* ZrGa2 (space group Imma), (103) surface, slab: large: the study of adsorption in BEEF-vdW (on RPBE's structures) standard deviation of the hydrogen adsorption energy over the BEEF-vdW ensemble 0.07 eV
* Hf4AuH3 (space group P-4m2), (001) surface, slab: large: the study of adsorption in BEEF-vdW (on RPBE's structures) standard deviation of the hydrogen adsorption energy over the BEEF-vdW ensemble 0.12 eV, standard deviation of the sulfur adsorption energy over the BEEF-vdW ensemble 0.23 eV, spread of the difference between the H* and S* binding energies across the BEEF-vdW ensemble 0.17 eV
* Pd2ZnAl (space group I4/mmm), (100) surface, slab: large: the study of adsorption in BEEF-vdW (on RPBE's structures) standard deviation of the hydrogen adsorption energy over the BEEF-vdW ensemble 0.10 eV, BEEF-vdW ensemble standard deviation of the CO adsorption energy 0.13 eV, standard deviation of E_ads(H) − E_ads(CO) over the BEEF-vdW ensemble 0.07 eV
* E-phase TiNiSi (101) surface, slab: large: the study of adsorption in BEEF-vdW (on RPBE's structures) standard deviation of the hydrogen adsorption energy over the BEEF-vdW ensemble 0.06 eV
* Ni7RhAs7Se8S (100) surface (space group P1, #1), slab: large: the study of adsorption in BEEF-vdW (on RPBE's structures) standard deviation of the hydrogen adsorption energy over the BEEF-vdW ensemble 0.08 eV, standard deviation of the sulfur adsorption energy over the BEEF-vdW ensemble 0.21 eV, spread of the difference between the H* and S* binding energies across the BEEF-vdW ensemble 0.19 eV
* Zr28Ti8In8Pb5SnC20Bi6Te (001) surface (space group Cm, #8): the study of adsorption in BEEF-vdW (on RPBE's structures) standard deviation of the hydrogen adsorption energy over the BEEF-vdW ensemble 0.14 eV, BEEF-vdW ensemble standard deviation of the OH adsorption energy 0.23 eV, standard deviation of E_ads(H) − E_ads(OH) over the BEEF-vdW ensemble 0.12 eV
* MgPd2Ga (110) surface (space group Fm-3m, #225): the study of adsorption in BEEF-vdW (on RPBE's structures) standard deviation of the hydrogen adsorption energy over the BEEF-vdW ensemble 0.09 eV, BEEF-vdW ensemble standard deviation of the CO adsorption energy 0.18 eV, standard deviation of E_ads(H) − E_ads(CO) over the BEEF-vdW ensemble 0.12 eV
* Nb3Te4 (space group P63/m), (10-10) surface, slab: large: the study of adsorption in BEEF-vdW (on RPBE's structures) standard deviation of the hydrogen adsorption energy over the BEEF-vdW ensemble 0.08 eV, standard deviation of the nitrogen adsorption energy over the BEEF-vdW ensemble 0.18 eV, spread of the difference between the H* and N* binding energies across the BEEF-vdW ensemble 0.15 eV
* Ti7WN8 (space group Fm-3m), (100) surface: the study of adsorption in BEEF-vdW (on RPBE's structures) standard deviation of the hydrogen adsorption energy over the BEEF-vdW ensemble 0.20 eV, standard deviation of the nitrogen adsorption energy over the BEEF-vdW ensemble 0.37 eV, spread of the difference between the H* and N* binding energies across the BEEF-vdW ensemble 0.21 eV
* HfTi2CN2 (space group P3m1), (01-12) surface: the study of adsorption in BEEF-vdW (on RPBE's structures) standard deviation of the hydrogen adsorption energy over the BEEF-vdW ensemble 0.24 eV
* Sc10Zr5Ru10Ag9Ga (001) surface (space group I4, #79), slab: large: the study of adsorption in BEEF-vdW (on RPBE's structures) standard deviation of the hydrogen adsorption energy over the BEEF-vdW ensemble 0.10 eV, BEEF-vdW ensemble standard deviation of the CO adsorption energy 0.17 eV, standard deviation of E_ads(H) − E_ads(CO) over the BEEF-vdW ensemble 0.09 eV
* Sc10MgZr5Ru10Ag9 (001) surface (space group I4, #79), slab: large: the study of adsorption in BEEF-vdW (on RPBE's structures) standard deviation of the hydrogen adsorption energy over the BEEF-vdW ensemble 0.15 eV, BEEF-vdW ensemble standard deviation of the CO adsorption energy 0.09 eV, standard deviation of E_ads(H) − E_ads(CO) over the BEEF-vdW ensemble 0.14 eV
* 1T-Ta2CS2 (0001) surface, slab: large: the study of adsorption in BEEF-vdW (on RPBE's structures) standard deviation of the hydrogen adsorption energy over the BEEF-vdW ensemble 0.10 eV
* CaNi4Ga (space group Cmmm), (010) surface, slab: large: the study of adsorption in BEEF-vdW (on RPBE's structures) standard deviation of the hydrogen adsorption energy over the BEEF-vdW ensemble 0.09 eV, standard deviation of the nitrogen adsorption energy over the BEEF-vdW ensemble 0.25 eV, spread of the difference between the H* and N* binding energies across the BEEF-vdW ensemble 0.20 eV
* Mn2Al2Si (001) surface (space group P4/nmm, #129), slab: large: the study of adsorption in BEEF-vdW (on RPBE's structures) standard deviation of the hydrogen adsorption energy over the BEEF-vdW ensemble 0.08 eV, standard deviation of the sulfur adsorption energy over the BEEF-vdW ensemble 0.14 eV, spread of the difference between the H* and S* binding energies across the BEEF-vdW ensemble 0.17 eV
* ZrGa2Ge (space group I-4m2), (112) surface: the study of adsorption in BEEF-vdW (on RPBE's structures) standard deviation of the hydrogen adsorption energy over the BEEF-vdW ensemble 0.06 eV, BEEF-vdW ensemble standard deviation of the OH adsorption energy 0.17 eV, standard deviation of E_ads(H) − E_ads(OH) over the BEEF-vdW ensemble 0.15 eV
* BiPtTe (space group P-3m1), (0001) surface: the study of adsorption in BEEF-vdW (on RPBE's structures) standard deviation of the hydrogen adsorption energy over the BEEF-vdW ensemble 0.15 eV
* Zr5Sb3N (space group P63/mcm), (11-22) surface, slab: large: the study of adsorption in BEEF-vdW (on RPBE's structures) standard deviation of the hydrogen adsorption energy over the BEEF-vdW ensemble 0.08 eV
* PtSi2 (space group Pnnm), (011) surface, slab: large: the study of adsorption in BEEF-vdW (on RPBE's structures) standard deviation of the hydrogen adsorption energy over the BEEF-vdW ensemble 0.15 eV, BEEF-vdW ensemble standard deviation of the CO adsorption energy 0.12 eV, standard deviation of E_ads(H) − E_ads(CO) over the BEEF-vdW ensemble 0.17 eV
* AlV2O4 (space group Fd-3m), (100) surface, slab: large: the study of adsorption in BEEF-vdW (on RPBE's structures) standard deviation of the hydrogen adsorption energy over the BEEF-vdW ensemble 0.12 eV
* Ti3In2Pb (001) surface (space group Pmma, #51), slab: large: the study of adsorption in BEEF-vdW (on RPBE's structures) standard deviation of the hydrogen adsorption energy over the BEEF-vdW ensemble 0.15 eV, standard deviation of the nitrogen adsorption energy over the BEEF-vdW ensemble 0.35 eV, spread of the difference between the H* and N* binding energies across the BEEF-vdW ensemble 0.21 eV
* Ti3InGa2 (001) surface (space group Pmma, #51), slab: large: the study of adsorption in BEEF-vdW (on RPBE's structures) standard deviation of the hydrogen adsorption energy over the BEEF-vdW ensemble 0.13 eV, standard deviation of the nitrogen adsorption energy over the BEEF-vdW ensemble 0.38 eV, spread of the difference between the H* and N* binding energies across the BEEF-vdW ensemble 0.27 eV
* Ni2B (211) surface (space group I4/mcm, #140), slab: large: the study of adsorption in BEEF-vdW (on RPBE's structures) standard deviation of the hydrogen adsorption energy over the BEEF-vdW ensemble 0.08 eV